Relaxed structures from a DFT study of interstitial Si in Ge4Se3S (P-1)

They can include metastable forms and reference structures, such as a clean host or a free molecule. Learned potentials proposed many of the starting structures, and made any amorphous part.

A periodic cell (Ge72S18Se54Si, charge +4), relaxed in r2SCAN+rVV10:
145
Lattice="7.2487 8.5952 -10.8559 7.1351 8.7137 10.8612 10.3895 -8.62 10.8881" pbc="T T T"
S 5.543 6.398 -7.079
Ge 7.936 6.63 -6.784
Se 7.947 9.318 -6.795
Ge 10.239 9.734 -5.482
Ge 7.581 4.622 -4.117
Ge 13.446 4.616 -4.064
Se 4.241 5.048 -3.935
Ge 10.128 7.514 -3.885
Ge 12.445 10.318 -3.896
Se 10.122 5.017 -3.805
S 12.492 7.901 -3.63
Se 10.6 2.12 -1.652
Se 4.746 2.162 -1.716
Se 7.132 5.079 -1.618
Ge 2.245 1.789 -1.51
Ge 4.657 4.688 -1.483
Se 13.044 4.999 -1.55
Se 9.528 7.874 -1.484
Se 11.986 10.831 -1.479
Ge 8.077 1.795 -1.433
Ge 13.822 1.782 -1.39
Ge 6.952 7.618 -1.391
Ge 11.76 13.404 -1.4
Ge 10.531 4.631 -1.274
Ge 12.94 7.535 -1.258
Ge 9.531 10.378 -1.043
Ge 17.452 1.051 0.411
Se 3.364 0.854 1.397
Ge 11.907 1.036 1.371
Ge 5.976 1.121 1.399
Ge 8.449 3.932 1.425
Ge 10.849 6.797 1.392
Ge 16.7 6.795 1.406
Ge 15.621 12.589 1.353
Ge 14.373 3.939 1.506
Ge 13.297 9.683 1.463
Se 15.229 0.651 1.575
Se 5.892 3.627 1.633
Se 8.325 6.468 1.633
Se 13.117 12.224 1.64
Se 15.525 15.157 1.595
Se 9.377 0.684 1.657
Se 18.019 3.346 1.688
Se 11.855 3.573 1.679
Se 14.191 6.47 1.67
Se 10.77 9.339 1.68
Se 16.648 9.332 1.669
Si 1.966 2.101 2.736
S 9.989 -2.217 3.829
S 4.061 -2.13 3.838
S 8.873 3.561 3.791
Se 5.343 6.45 3.84
S 7.836 9.328 3.835
S 13.718 9.338 3.834
Se 6.339 0.75 3.875
Se 12.364 0.686 3.86
S 14.734 3.559 3.886
Se 11.234 6.476 3.894
Se 17.121 6.537 3.913
Se 10.17 12.25 3.891
Se 16.031 12.286 3.869
S 3.019 3.412 4.049
Ge 12.378 -1.853 4.144
Ge 6.464 -1.804 4.134
Ge 8.898 1.139 4.125
Ge 14.907 1.132 4.102
Ge 5.536 3.9 4.107
Ge 7.881 6.883 4.117
Ge 12.708 12.672 4.124
Ge 18.545 12.731 4.127
Ge 11.276 3.926 4.16
Ge 13.755 6.912 4.164
Ge 10.22 9.693 4.164
Ge 16.088 9.718 4.172
Ge 16.913 4.146 4.797
Ge 12.158 -4.069 6.562
Ge 12.413 10.524 6.649
Ge 14.544 -1.004 6.719
Ge 10.997 1.763 6.72
Ge 7.594 4.731 6.718
Ge 13.382 4.717 6.684
Ge 9.93 7.539 6.658
Ge 15.808 7.645 6.701
Ge 18.299 10.508 6.711
Ge 8.665 -1.029 6.761
Ge 19.353 4.805 6.822
Ge 16.812 1.751 6.854
Se 13.524 2.185 7.016
S 9.96 5.113 7.049
S 15.822 5.142 6.966
Se 12.443 7.976 6.973
Se 18.33 7.955 7.017
Se 8.726 -3.582 7.073
S 11.056 -0.655 7.068
S 16.939 -0.645 7.107
Se 7.665 2.175 7.078
S 21.718 5.113 7.101
S 14.783 10.921 7.055
S 20.668 10.892 7.103
Se 19.34 2.231 7.282
Se 9.143 -6.388 9.215
Se 11.551 -3.468 9.179
Se 14.024 -0.666 9.201
Se 10.595 2.233 9.233
Se 7.043 5.104 9.216
Se 12.954 5.103 9.179
Se 9.484 7.98 9.166
Se 15.351 7.975 9.198
Se 21.219 7.977 9.235
Se 8.203 -0.703 9.277
Se 16.436 2.238 9.305
Se 18.799 5.084 9.279
Ge 11.495 -0.873 9.436
Ge 10.433 4.771 9.424
Ge 16.285 4.764 9.412
Ge 6.989 7.607 9.382
Ge 13.909 1.871 9.533
Ge 12.839 7.636 9.472
Ge 18.704 7.633 9.537
Ge 9.031 -3.826 9.572
Ge 8.119 1.836 9.605
Ge 12.87 -4.287 11.225
Ge 15.383 -1.765 12.231
Ge 11.914 1.112 12.298
Ge 14.247 4.021 12.251
Ge 20.136 3.977 12.286
Ge 22.577 6.821 12.303
Ge 16.672 6.861 12.328
Se 12.845 -2.023 12.37
Ge 17.803 1.08 12.365
Ge 10.771 6.907 12.351
Se 15.293 0.754 12.542
Se 17.631 3.62 12.525
Se 11.731 3.683 12.494
Se 20.059 6.498 12.534
Se 14.148 6.552 12.53
S 12.376 0.686 14.668
Se 14.66 3.656 14.747
Ge 12.417 -1.763 14.928
Ge 14.742 1.096 15.01
Ge 17.175 4.076 14.984
Ge 16.953 1.872 17.49
Ge 14.396 -1.041 17.595
Se 16.937 -0.649 17.823
S 19.305 2.251 17.882

A periodic cell (Ge32S8Se24Si, charge +4), relaxed in r2SCAN+rVV10 with forces of up to 0.14 eV/Å left:
65
Lattice="-11.7588 0.0165 -0.0215 3.5389 -2.9523 -10.8487 -3.7098 -11.5476 0.0072" pbc="T T T"
Ge -11.747 -13.41 -9.576
Ge -1.185 -7.61 -9.603
Ge -7.195 -7.481 -9.566
Ge 1.277 -4.808 -9.489
Ge -5.897 -13.558 -9.412
Ge -4.54 -4.797 -9.412
Se -2.5 -13.787 -9.256
Se -0.182 -10.876 -9.258
Ge -3.422 -10.533 -9.341
Ge -9.491 -10.407 -9.332
Se -8.385 -13.804 -9.153
Se -3.674 -8.028 -9.211
Se -9.629 -7.918 -9.2
Se -1.239 -5.094 -9.224
Se -7.107 -5.022 -9.236
Se -5.94 -10.994 -8.946
Se -0.782 -7.961 -7.05
S -10.063 -5.015 -7.097
S -3.058 -10.905 -6.964
Se -6.51 -8.005 -6.997
S -4.083 -5.151 -7.042
Se -7.676 -2.15 -7.035
S -8.917 -10.936 -6.924
Se -1.756 -2.219 -6.942
Ge -0.703 -10.475 -6.785
Ge -7.7 -4.65 -6.79
Ge -2.958 -13.341 -6.681
Ge -3.92 -7.528 -6.7
Ge -10.061 -7.409 -6.679
Ge -1.69 -4.786 -6.698
Ge -5.153 -1.923 -6.636
Ge -6.542 -10.497 -6.456
Ge -10.25 -10.093 -5.035
Ge -7.582 -6.846 -4.978
Ge -4.371 -9.862 -4.11
Ge -2.071 -7.056 -4.118
Ge -11.291 -3.993 -4.064
Ge -5.436 -3.925 -4.124
Ge -9.055 -1.164 -4.134
Ge -3.095 -1.19 -4.089
Se -11.173 -6.638 -4.05
Se -10.244 -12.343 -3.901
Se -5.3 -6.457 -3.891
Se -4.292 -12.39 -3.796
S -1.978 -9.434 -3.81
S -8.226 -9.079 -3.763
S -8.952 -3.595 -3.812
S -3.069 -3.569 -3.772
Si -9.668 -7.835 -2.771
Se -4.827 -9.409 -1.614
Se -2.476 -6.527 -1.627
Se -11.845 -3.696 -1.586
Se -6.056 -3.545 -1.636
Se -3.567 -0.756 -1.59
Se -9.441 -0.683 -1.62
Ge -13.448 -9.69 -1.452
Se -10.807 -9.255 -1.376
Ge -5.003 -6.881 -1.355
Se -8.496 -6.455 -1.358
Ge -2.635 -3.987 -1.402
Ge -8.58 -3.78 -1.449
Ge -0.168 -1.157 -1.286
Ge -6.081 -0.996 -1.342
Ge -7.188 -9.916 -0.86
Ge -10.741 -6.976 -0.058

A periodic cell (Ge32S8Se24Si, charge +4), relaxed in r2SCAN+rVV10 with forces of up to 0.11 eV/Å left:
65
Lattice="-11.7588 0.0165 -0.0215 3.5389 -2.9523 -10.8487 -3.7098 -11.5476 0.0072" pbc="T T T"
Ge -7.081 -7.585 -9.826
Ge 1.255 -4.64 -9.659
Ge -11.818 -13.464 -9.618
Ge -5.916 -13.318 -9.632
Ge -1.079 -7.536 -9.602
Ge -9.26 -10.614 -9.461
Ge -4.445 -4.733 -9.519
Ge -3.453 -10.505 -9.402
Se -8.395 -13.769 -9.289
Se -9.5 -8.049 -9.337
Se -3.567 -7.958 -9.3
Se -7.048 -5.083 -9.305
Se -2.547 -13.704 -9.229
Se -0.047 -10.954 -9.211
Se -5.979 -10.78 -9.222
Se -1.199 -5.021 -9.247
Se -6.417 -7.996 -7.151
S -9.906 -5.117 -7.187
Si -7.809 -4.604 -7.186
S -8.903 -10.973 -7.081
Se -0.639 -7.908 -7.067
S -4.051 -5.068 -7.145
Se -1.797 -2.081 -7.089
S -3.045 -10.789 -7.041
Se -7.605 -2.314 -7.022
Ge -9.89 -7.608 -6.894
Ge -3.863 -7.471 -6.844
Ge -4.998 -1.864 -6.778
Ge -3 -13.22 -6.694
Ge -6.542 -10.652 -6.689
Ge -0.683 -10.415 -6.66
Ge -1.694 -4.617 -6.731
Ge -6.963 -6.243 -5.561
Ge -2.192 -6.952 -4.231
Ge -9 -1.115 -4.159
Ge -6.806 -12.629 -4.143
Ge -10.486 -9.802 -4.114
Ge -4.484 -9.672 -4.148
Ge -11.2 -3.922 -4.145
Ge -5.318 -3.754 -4.122
Se -5.215 -6.297 -3.954
Se -4.322 -12.219 -3.88
S -2.1 -9.299 -3.87
Ge -8.602 -7.047 -3.891
Se -11.051 -6.522 -3.881
Se -10.226 -12.263 -3.807
S -8.122 -9.276 -3.818
S -8.856 -3.525 -3.834
S -2.963 -3.461 -3.816
Se -2.412 -6.433 -1.711
Se -11.803 -3.546 -1.659
Se -9.483 -0.609 -1.681
Se -3.583 -0.587 -1.665
Se -4.945 -9.351 -1.628
Se -10.882 -9.323 -1.616
Se -8.271 -6.395 -1.592
Se -5.908 -3.554 -1.641
Ge -13.401 -9.629 -1.47
Ge -8.429 -3.81 -1.47
Ge -7.47 -9.627 -1.362
Ge -2.576 -3.887 -1.446
Ge -0.204 -1.003 -1.388
Ge -10.86 -6.818 -1.278
Ge -6.052 -1.039 -1.296
Ge -4.706 -7.018 -0.656

A periodic cell (Ge72S18Se54Si, charge +4), relaxed in r2SCAN+rVV10:
145
Lattice="7.2487 8.5952 -10.8559 7.1351 8.7137 10.8612 10.3895 -8.62 10.8881" pbc="T T T"
S 5.462 6.331 -7.062
Se 7.932 9.253 -7.12
Ge 7.807 6.604 -6.636
Ge 7.555 4.606 -4.141
Ge 13.398 4.598 -4.117
Ge 10.012 7.616 -4.138
Se 10.054 5.063 -3.857
S 12.398 7.949 -3.818
Se 4.728 2.129 -1.659
Se 7.074 5.1 -1.669
Se 10.588 2.168 -1.648
Se 12.958 5.067 -1.614
Se 9.454 7.897 -1.638
Se 11.977 10.842 -1.641
Ge 2.21 1.796 -1.459
Ge 8.075 1.825 -1.432
Ge 13.916 1.833 -1.437
Ge 4.588 4.657 -1.358
Ge 10.449 4.701 -1.355
Ge 6.928 7.609 -1.385
Ge 12.811 7.607 -1.444
Ge 11.82 13.385 -1.411
Ge 9.66 10.27 -0.677
Ge 17.718 1.01 1.145
Ge 14.257 3.99 1.227
Ge 6.092 1.036 1.323
Ge 11.913 1.055 1.312
Ge 10.84 6.728 1.299
Ge 16.685 6.824 1.309
Ge 8.491 3.91 1.398
Ge 13.352 9.7 1.381
Ge 15.611 12.638 1.351
Se 3.579 0.645 1.578
Se 15.271 0.611 1.56
Se 9.425 0.667 1.63
Se 5.97 3.579 1.617
Se 17.739 3.559 1.592
Se 8.336 6.45 1.602
Se 14.186 6.494 1.611
Se 10.792 9.306 1.567
Se 13.11 12.227 1.608
Se 11.805 3.597 1.651
Se 16.642 9.319 1.718
Se 15.536 15.174 1.732
S 3.099 3.538 3.712
S 14.851 3.524 3.705
Si 16.943 4.036 3.697
S 4.126 -2.221 3.819
S 9.993 -2.23 3.804
Se 6.481 0.704 3.837
Se 12.382 0.689 3.83
S 8.919 3.559 3.78
Se 5.391 6.495 3.821
Se 11.232 6.51 3.82
S 7.828 9.324 3.793
S 13.667 9.332 3.767
Se 17.175 6.309 3.895
Se 16.014 12.273 3.863
Ge 14.869 0.984 3.997
Ge 3.291 1.123 4.037
Ge 6.515 -1.856 4.134
Ge 12.371 -1.888 4.132
Ge 8.999 1.139 4.101
Ge 5.48 3.947 4.103
Ge 7.92 6.882 4.103
Ge 13.742 6.913 4.121
Ge 10.175 9.723 4.131
Ge 12.656 12.601 4.111
Ge 11.287 3.965 4.151
Ge 16.032 9.732 4.193
Ge 18.558 12.655 4.155
Ge 17.784 2.426 5.34
Ge 8.573 -1.059 6.729
Ge 10.849 1.674 6.732
Ge 5.158 1.768 6.716
Ge 7.629 4.751 6.732
Ge 13.575 4.755 6.733
Ge 9.939 7.546 6.738
Ge 12.39 10.491 6.72
Ge 18.259 10.525 6.726
Ge 12.01 -4.045 6.765
Ge 14.283 -1.168 6.779
Ge 19.458 4.93 6.781
Ge 15.824 7.588 6.764
Se 19.53 2.395 6.903
Se 8.668 -3.595 6.996
Se 14.529 -3.65 7.039
Ge 16.149 1.6 7.005
Se 13.702 2.12 7.032
Se 7.736 2.19 7.006
S 10.007 5.124 7.034
Se 12.468 7.935 6.993
Se 6.591 7.982 7.008
Se 18.328 7.991 7.014
S 10.971 -0.674 7.069
S 16.663 -0.626 7.068
S 15.927 5.133 7.069
S 21.812 5.179 7.115
S 14.764 10.902 7.05
S 20.639 10.898 7.064
Se 8.101 -0.692 9.23
Se 10.633 2.187 9.21
Se 12.993 5.043 9.197
Se 7.103 5.098 9.231
Se 9.507 7.975 9.227
Se 15.376 7.997 9.246
Se 9.21 -6.445 9.26
Se 11.576 -3.556 9.254
Se 13.927 -0.738 9.279
Se 16.505 2.238 9.284
Se 18.865 5.115 9.257
Se 21.241 8.022 9.257
Ge 10.455 4.745 9.396
Ge 16.337 4.847 9.438
Ge 9.075 -3.906 9.48
Ge 11.391 -1.025 9.471
Ge 8.093 1.837 9.518
Ge 7.011 7.619 9.488
Ge 12.875 7.591 9.5
Ge 18.737 7.655 9.53
Ge 13.94 1.798 9.659
Ge 15.401 -1.8 12.206
Ge 14.245 3.982 12.23
Ge 20.107 3.976 12.24
Ge 13.123 -4.707 12.255
Ge 11.917 1.052 12.34
Ge 17.786 1.078 12.344
Ge 22.593 6.744 12.287
Ge 10.84 6.806 12.32
Ge 16.694 6.834 12.301
Se 12.895 -2.191 12.487
Se 15.276 0.738 12.487
Se 11.743 3.584 12.518
Se 17.611 3.604 12.495
Se 14.162 6.516 12.507
Se 20.058 6.493 12.5
S 12.375 0.645 14.683
Se 14.649 3.642 14.719
Se 20.518 3.619 14.728
Ge 12.562 -1.779 14.986
Ge 14.75 1.095 15.002
Ge 17.171 4.058 14.999
Ge 14.471 -1.008 17.646
Ge 16.893 1.895 17.625
S 19.271 2.259 17.934

A periodic cell (Ge72S18Se54Si), relaxed in r2SCAN+rVV10:
145
Lattice="7.2487 8.5952 -10.8559 7.1351 8.7137 10.8612 10.3895 -8.62 10.8881" pbc="T T T"
S 5.487 6.435 -7.043
Se 7.913 9.312 -6.988
Ge 7.881 6.762 -6.734
Ge 7.567 4.668 -4.127
Ge 10.059 7.581 -4.099
Ge 12.382 10.405 -4.054
Se 10.092 5.04 -3.851
S 12.435 7.978 -3.768
Se 9.116 10.74 -3.636
S 11.483 13.634 -3.541
Se 4.68 2.232 -1.674
Se 10.582 2.146 -1.65
Se 7.097 5.119 -1.635
Se 13.009 5.063 -1.628
Se 9.53 7.874 -1.595
Ge 2.148 1.912 -1.467
Se 12.031 10.757 -1.504
Ge 8.055 1.858 -1.432
Ge 13.934 1.883 -1.412
Ge 4.588 4.764 -1.386
Ge 6.978 7.642 -1.4
Ge 12.881 7.604 -1.395
Ge 10.5 4.697 -1.345
Ge 9.539 10.363 -1.09
Ge 11.964 13.284 -1.115
Ge 6.054 1.124 1.314
Ge 11.89 1.066 1.341
Ge 16.684 6.872 1.325
Ge 17.828 1.068 1.412
Ge 10.848 6.832 1.382
Ge 15.683 12.625 1.383
Se 3.538 0.769 1.522
Se 11.671 3.603 1.535
Ge 8.522 3.919 1.456
Ge 14.219 3.942 1.463
Ge 13.293 9.7 1.468
Se 9.405 0.685 1.618
Se 5.952 3.66 1.614
Se 8.349 6.474 1.643
Se 14.174 6.508 1.569
Se 16.565 9.431 1.595
Se 15.536 15.163 1.639
Se 15.312 0.765 1.688
Se 17.804 3.598 1.69
Se 10.738 9.375 1.678
Se 13.17 12.258 1.663
S 3.252 3.419 3.686
S 10.012 -2.21 3.807
S 4.022 -1.977 3.793
Se 12.285 0.707 3.846
Se 6.426 0.809 3.83
S 8.895 3.573 3.782
S 14.22 3.709 3.805
Se 17.08 6.597 3.813
S 13.711 9.349 3.821
S 7.804 9.365 3.844
Se 5.381 6.495 3.864
Se 11.299 6.467 3.861
Se 10.179 12.288 3.886
Se 16.125 12.25 3.861
Ge 3.225 0.838 4.039
Ge 12.387 -1.83 4.123
Ge 6.372 -1.739 4.139
Ge 8.951 1.207 4.114
Ge 11.488 3.901 4.074
Ge 5.614 3.952 4.103
Ge 17.123 3.95 4.111
Ge 7.904 6.917 4.131
Ge 13.813 6.912 4.071
Ge 16.108 9.699 4.096
Ge 14.735 1.377 4.151
Ge 10.186 9.73 4.164
Ge 12.701 12.729 4.153
Ge 19.376 4.758 4.825
Ge 6.179 -3.934 6.722
Ge 12.04 -3.913 6.745
Ge 8.666 -0.975 6.704
Ge 14.541 -0.942 6.743
Ge 10.981 1.852 6.728
Ge 7.619 4.781 6.732
Ge 13.469 4.799 6.685
Ge 9.897 7.614 6.728
Ge 15.784 7.596 6.681
Ge 12.369 10.59 6.715
Ge 18.232 10.561 6.721
Ge 16.878 1.844 6.807
Ge 21.663 7.519 6.782
Se 18.316 7.998 6.941
Se 8.711 -3.533 7.006
Se 14.577 -3.502 7.011
Se 7.66 2.234 7.031
Se 13.522 2.253 7.034
S 15.864 5.159 7.001
Se 12.408 8.041 7.007
S 11.046 -0.579 7.057
S 16.933 -0.565 7.105
S 9.986 5.184 7.057
S 20.62 10.941 7.075
S 14.744 10.964 7.063
Si 19.807 4.414 7.154
Se 18.828 5.132 9.133
Se 9.208 -6.399 9.24
Se 11.608 -3.471 9.236
Se 8.149 -0.641 9.205
Se 14.007 -0.618 9.228
Se 10.571 2.292 9.23
Se 12.97 5.165 9.17
Se 15.34 8.047 9.189
Se 21.21 8.045 9.243
Se 9.442 8.084 9.215
Se 16.408 2.29 9.285
Se 7.156 5.141 9.253
Ge 11.466 -0.924 9.429
Ge 10.43 4.837 9.427
Ge 16.241 4.816 9.359
Ge 18.71 7.724 9.423
Ge 9.1 -3.851 9.515
Ge 8.076 1.894 9.54
Ge 6.953 7.687 9.526
Ge 12.843 7.692 9.499
Ge 13.902 1.912 9.551
Ge 13.056 -4.7 12.154
Ge 15.371 -1.734 12.248
Ge 14.26 4.103 12.179
Ge 11.845 1.271 12.342
Se 11.735 3.827 12.328
Ge 20.188 3.981 12.288
Ge 10.82 6.929 12.294
Ge 16.679 6.875 12.309
Ge 22.59 6.932 12.349
Ge 17.707 1.072 12.39
Se 12.893 -2.199 12.452
Se 17.675 3.62 12.499
Se 20.066 6.523 12.505
Se 14.15 6.617 12.512
Se 15.158 0.786 12.607
S 12.036 1.438 14.724
Se 14.696 3.764 14.692
Ge 12.459 -1.512 14.854
Ge 11.439 3.942 14.882
Ge 17.212 4.085 14.976
Ge 14.425 1.247 15.063
Ge 16.829 1.969 17.613
Se 16.903 -0.61 17.903
S 19.219 2.364 17.924

A periodic cell (Ge32S8Se24Si, charge +1, atomic moments summing to 0.6 μB), relaxed in r2SCAN+rVV10 with forces of up to 0.14 eV/Å left:
65
Lattice="-11.7588 0.0165 -0.0215 3.5389 -2.9523 -10.8487 -3.7098 -11.5476 0.0072" pbc="T T T"
Ge -6.932 -7.693 -9.598
Ge 1.333 -4.819 -9.589
Ge -11.827 -13.431 -9.483
Ge -5.985 -13.411 -9.545
Ge -9.333 -10.608 -9.505
Ge -1.074 -7.647 -9.536
Ge -4.526 -4.791 -9.516
Ge -3.474 -10.601 -9.416
Se -7.03 -5.137 -9.358
Se -8.491 -13.802 -9.295
Se -9.425 -8.087 -9.314
Se -2.567 -13.86 -9.169
Se -5.982 -10.874 -9.24
Se -0.103 -10.907 -9.215
Se -3.561 -8.07 -9.214
Se -1.179 -5.121 -9.238
S -9.77 -5.281 -7.236
S -8.892 -10.925 -7.112
Se -6.567 -7.979 -7.066
S -4.234 -5.146 -7.133
Se -0.573 -7.936 -7.04
Se -7.72 -2.237 -7.019
Se -2.056 -2.166 -7.024
S -2.872 -10.711 -6.861
Ge -7.457 -4.806 -6.853
Ge -8.891 -13.344 -6.783
Ge -9.784 -7.627 -6.821
Ge 0.362 -2.966 -6.809
Ge -6.521 -10.522 -6.747
Ge -12.192 -10.406 -6.736
Ge -4.078 -7.509 -6.73
Ge -1.823 -4.694 -6.731
Si -2.828 -12.461 -5.596
Ge -10.194 -9.737 -4.184
Ge -7.901 -6.925 -4.194
Ge -2.043 -6.867 -4.165
Ge -5.492 -3.965 -4.171
Ge -3.347 -1.159 -4.247
Ge -4.39 -9.536 -4.108
Ge -8.871 -1.157 -4.062
Ge -11.35 -3.908 -4.048
Se -10.021 -12.279 -3.885
Se -4.403 -12.145 -3.867
Se -11.272 -6.422 -3.893
S -3.121 -3.543 -3.857
S -7.835 -9.328 -3.821
S -1.99 -9.272 -3.788
Se -5.393 -6.497 -3.844
S -8.961 -3.532 -3.818
Se -10.778 -9.329 -1.7
Se -8.352 -6.436 -1.69
Se -2.499 -6.398 -1.662
Se -5.954 -3.599 -1.654
Se -3.491 -0.679 -1.685
Se -9.443 -0.602 -1.678
Se -4.895 -9.347 -1.616
Se -11.885 -3.547 -1.605
Ge -2.671 -3.867 -1.458
Ge -7.414 -9.695 -1.435
Ge -13.295 -9.588 -1.443
Ge -10.848 -6.807 -1.38
Ge -8.46 -3.917 -1.409
Ge -4.985 -6.806 -1.323
Ge -5.987 -1.074 -1.319
Ge -0.129 -1.056 -1.236

A periodic cell (Ge32S8Se24Si, charge -1, atomic moments summing to 0.6 μB), relaxed in r2SCAN+rVV10:
65
Lattice="-11.7588 0.0165 -0.0215 3.5389 -2.9523 -10.8487 -3.7098 -11.5476 0.0072" pbc="T T T"
Ge -6.954 -7.642 -9.6
Ge -11.775 -13.385 -9.542
Ge -5.879 -13.404 -9.499
Ge -1.066 -7.631 -9.471
Se -7.043 -5.107 -9.493
Ge -4.527 -4.767 -9.477
Ge 1.322 -4.769 -9.471
Ge -9.327 -10.558 -9.422
Ge -3.424 -10.556 -9.371
Se -8.374 -13.774 -9.21
Se -2.509 -13.782 -9.172
Se -5.957 -10.877 -9.189
Se -0.088 -10.885 -9.17
Se -9.452 -8.029 -9.24
Se -1.184 -5.104 -9.186
Se -3.555 -8.026 -9.12
Se -6.558 -7.932 -7.053
S -9.947 -5.122 -7.146
S -4.121 -5.109 -7.07
Se -7.644 -2.189 -7.06
S -8.868 -10.898 -7.032
S -2.974 -10.905 -6.998
Se -0.646 -7.967 -6.968
Ge -7.548 -4.743 -6.963
Se -1.77 -2.185 -6.99
Ge -8.827 -13.328 -6.702
Ge -12.346 -10.502 -6.665
Ge -6.487 -10.482 -6.697
Ge -9.885 -7.523 -6.739
Ge -1.724 -4.72 -6.664
Ge -2.951 -13.318 -6.648
Ge -4.061 -7.49 -6.632
S -8.058 -4.42 -4.466
Ge -10.123 -9.781 -4.118
Ge -4.402 -9.685 -4.109
Ge -7.961 -6.913 -4.071
Ge -2.096 -6.827 -4.062
Ge -5.539 -3.948 -4.14
Ge -3.125 -1.202 -4.094
Ge -12.754 -12.499 -3.999
Ge 0.114 -3.879 -4.019
Se -10.233 -12.294 -3.766
Se -4.315 -12.229 -3.813
S -2.027 -9.24 -3.765
Se -5.408 -6.515 -3.819
Se -11.346 -6.377 -3.81
S -2.97 -3.584 -3.75
S -7.775 -9.58 -3.746
Si -9.391 -3.269 -3.332
Se -4.895 -9.361 -1.608
Se -10.787 -9.302 -1.644
Se -8.383 -6.457 -1.575
Se -2.536 -6.398 -1.562
Se -6.021 -3.609 -1.615
Se -12.015 -3.499 -1.559
Se -3.549 -0.788 -1.565
Se -9.531 -0.459 -1.584
Ge -7.417 -9.786 -1.407
Ge -13.334 -9.49 -1.419
Ge -2.77 -3.833 -1.4
Ge -10.884 -6.798 -1.329
Ge -5.012 -6.828 -1.303
Ge -6.057 -1.098 -1.261
Ge -0.272 -0.968 -1.284
Ge -8.468 -3.976 -1.112

A periodic cell (Ge32S8Se24Si, charge +4), relaxed in HSE06:
65
Lattice="-11.7588 0.0165 -0.0215 3.5389 -2.9523 -10.8487 -3.7098 -11.5476 0.0072" pbc="T T T"
Ge -3.935 -10.478 -10.51
Ge -1.208 -7.296 -10.471
Ge -11.835 -13.364 -9.498
Ge -5.879 -13.443 -9.538
Se -0.264 -10.742 -9.458
Ge -6.976 -7.543 -9.517
Ge 1.318 -4.765 -9.481
Ge -9.245 -10.514 -9.407
Se -6.159 -10.891 -9.324
Se -9.452 -8.008 -9.294
Se -1.213 -5.058 -9.3
Ge -4.566 -4.818 -9.337
Se -8.362 -13.846 -9.215
Se -2.523 -13.769 -9.232
Se -3.333 -8.288 -9.227
Se -7.099 -5.034 -9.204
Si -1.766 -9.589 -8.155
S -8.886 -10.893 -7.057
S -10.003 -5.145 -7.115
Se -6.613 -7.94 -6.985
Se -1.691 -2.221 -7.037
Se -7.664 -2.072 -7.022
S -4.113 -5.049 -6.934
S -2.809 -10.857 -6.788
Ge -6.483 -10.494 -6.761
Se -0.669 -8.093 -6.808
Ge -9.797 -7.555 -6.812
Ge -7.65 -4.634 -6.758
Ge -8.839 -13.3 -6.743
Ge -1.696 -4.773 -6.745
Ge 0.839 -1.921 -6.744
Ge -4.217 -7.355 -6.174
Ge -12.56 -10.317 -5.425
Ge -7.795 -7.095 -4.435
Ge -5.294 -4.01 -4.365
Ge -3.052 -1.191 -4.196
Ge -10.111 -9.815 -4.06
Ge -4.424 -9.788 -4.103
Ge -2.02 -6.858 -4.083
Ge -11.307 -3.948 -4.145
Ge -8.914 -1.219 -4.016
S -7.719 -9.444 -3.891
Se -11.277 -6.501 -3.884
Se -5.344 -6.544 -3.894
S -2.963 -3.619 -3.874
Se -10.116 -12.337 -3.784
Se -4.255 -12.298 -3.833
S -8.922 -3.612 -3.753
S -2.034 -9.293 -3.629
Se -8.429 -6.424 -1.763
Se -6.02 -3.547 -1.707
Se -3.493 -0.753 -1.664
Se -4.819 -9.455 -1.632
Se -10.68 -9.381 -1.612
Se -2.403 -6.48 -1.615
Se -11.829 -3.58 -1.648
Se -9.369 -0.755 -1.559
Ge -7.332 -9.802 -1.515
Ge -2.557 -3.937 -1.517
Ge -10.93 -6.85 -1.377
Ge -8.552 -3.885 -1.385
Ge -0.151 -1.06 -1.311
Ge -5.995 -1.002 -1.28
Ge -13.129 -9.809 -1.196
Ge -4.832 -6.979 -1.222

A periodic cell (Ge32S8Se24Si, charge +3, net moment 1 μB), relaxed in HSE06:
65
Lattice="-11.7588 0.0165 -0.0215 3.5389 -2.9523 -10.8487 -3.7098 -11.5476 0.0072" pbc="T T T"
Ge -6.837 -2.827 -10.365
Ge -5.979 -13.277 -9.68
Ge -7 -7.748 -9.63
Ge -1.095 -7.613 -9.554
Ge -3.528 -10.486 -9.468
Ge 1.427 -4.847 -9.388
Ge -9.288 -10.656 -9.334
Ge -4.364 -4.875 -9.294
Se -6.072 -10.779 -9.239
Se -9.472 -8.115 -9.239
Se -3.596 -7.96 -9.235
Se -1.105 -5.08 -9.234
Se -2.492 -13.807 -9.117
Se -0.136 -10.924 -9.076
Se -6.939 -5.083 -9.123
Se -8.414 -13.865 -9.01
Si -12.078 -13.17 -8.891
S -3.135 -10.808 -7.053
Se -6.558 -7.9 -7.101
S -9.939 -5.205 -7.051
Se -1.89 -2.14 -7.119
S -8.885 -10.822 -6.95
Se -0.701 -7.926 -7.027
S -3.99 -5.16 -6.98
Se -7.652 -2.245 -6.808
Ge -6.488 -10.428 -6.701
Ge -9.917 -7.614 -6.719
Ge -4.013 -7.572 -6.719
Ge -1.626 -4.68 -6.727
Ge -3.162 -13.165 -6.552
Ge -0.798 -10.399 -6.553
Ge -7.612 -4.84 -6.589
Ge -8.802 -13.141 -6.324
Ge -8.894 -1.288 -4.421
Ge -10.225 -9.707 -4.158
Ge -11.294 -3.984 -4.18
Ge -4.485 -9.63 -4.117
Ge -7.921 -6.929 -4.124
Ge -2.074 -6.838 -4.14
Ge -5.416 -3.983 -4.1
Ge -3.174 -1.197 -4.094
Se -4.405 -12.232 -3.962
Se -10.147 -12.267 -3.905
S -2.063 -9.266 -3.898
Se -11.29 -6.501 -3.872
S -8.892 -3.647 -3.888
S -7.859 -9.337 -3.807
Se -5.398 -6.512 -3.835
S -3.046 -3.58 -3.771
Se -9.391 -0.715 -1.994
Ge -13.302 -9.735 -1.659
Se -10.828 -9.355 -1.659
Se -11.82 -3.573 -1.681
Se -4.908 -9.376 -1.611
Se -2.469 -6.487 -1.63
Se -8.372 -6.447 -1.647
Se -5.944 -3.618 -1.633
Ge -0.105 -1.096 -1.561
Se -3.529 -0.689 -1.641
Ge -8.482 -3.908 -1.483
Ge -7.417 -9.692 -1.443
Ge -10.876 -6.8 -1.379
Ge -2.593 -3.95 -1.397
Ge -6.017 -1.108 -1.357
Ge -4.975 -6.842 -1.335
